{"compound": "CaPtCd", "space_group": "Pnma, No. 62", "system": "r2SCAN structure, axes b < a < c", "method": "HSE06 hybrid DFT", "average carrier speed at the Fermi level [×10⁵ m/s]": 8.30}